When trigonal germanium dioxide (10-10)/ML molybdenum diselenide is calculated with r2SCAN+rVV10 (remark: this method missed its lab check), the film material's bulk k-value (static, out-of-plane) is 6.02 and the surface-normal component of the film material's bulk electronic dielectric tensor is 2.99.

When P3221 SiO2(10-10) on Fm-3m NiSi2(110) is calculated with r2SCAN+rVV10 (remark: this method missed its lab check), the film material's bulk k-value (static, out-of-plane) is 4.51 and the surface-normal component of the film material's bulk electronic dielectric tensor is 2.43.

We ran r2SCAN+rVV10 on monoclinic lanthanum oxyorthosilicate (100)/body-centered cubic tantalum(100) (remark: this method missed its lab check) and found that its film material's bulk k-value (static, out-of-plane) is 13.4 and its surface-normal component of the film material's bulk electronic dielectric tensor is 3.68.

When tetragonal tellurium dioxide (101)/3C-Ag(111) is calculated with r2SCAN+rVV10 (remark: this method missed its lab check), the film material's bulk k-value (static, out-of-plane) is 21.9 and the surface-normal component of the film material's bulk electronic dielectric tensor is 5.22.

We ran r2SCAN+rVV10 on Pbam PbZrO3(001), distorted by relaxation, on Fm-3m VN(100) (remark: this method missed its lab check) and found that its film material's bulk k-value (static, out-of-plane) is 89.1 and its surface-normal component of the film material's bulk electronic dielectric tensor is 5.72.

We ran r2SCAN+rVV10 on Fm-3m MgO(100) on P42/mnm RuO2(100) (remark: this method missed its lab check) and found that its film material's bulk k-value (static, out-of-plane) is 9.38 and its surface-normal component of the film material's bulk electronic dielectric tensor is 3.01.

When Aea2 Si2CN4(100) on Fm-3m Au(111) is calculated with r2SCAN+rVV10 (remark: this method missed its lab check), the film material's bulk k-value (static, out-of-plane) is 5.17 and the surface-normal component of the film material's bulk electronic dielectric tensor is 2.85.

When cubic barium fluoride (111)/rock-salt niobium nitride (100) is calculated with r2SCAN+rVV10 (remark: this method missed its lab check), the film material's bulk k-value (static, out-of-plane) is 7.33 and the surface-normal component of the film material's bulk electronic dielectric tensor is 2.30.

When Pnma YAlO3(001) on P42/mnm RuO2(100) is calculated with r2SCAN+rVV10 (remark: this method missed its lab check), the film material's bulk k-value (static, out-of-plane) is 17.1 and the surface-normal component of the film material's bulk electronic dielectric tensor is 3.94.

When Pbam PbZrO3(001), distorted by relaxation, on Fm-3m Pd(100) is calculated with r2SCAN+rVV10 (remark: this method missed its lab check), the film material's bulk k-value (static, out-of-plane) is 89.1 and the surface-normal component of the film material's bulk electronic dielectric tensor is 5.72.

We ran r2SCAN+rVV10 on Fm-3m BaF2(110) on monolayer HfS2 (remark: this method missed its lab check) and found that its film material's bulk k-value (static, out-of-plane) is 7.33 and its surface-normal component of the film material's bulk electronic dielectric tensor is 2.30.

When rhombohedral yttrium oxyfluoride (01-12)/tetragonal tungsten disilicide (110) is calculated with r2SCAN+rVV10 (remark: this method missed its lab check), the film material's bulk k-value (static, out-of-plane) is 12.1 and the surface-normal component of the film material's bulk electronic dielectric tensor is 3.31.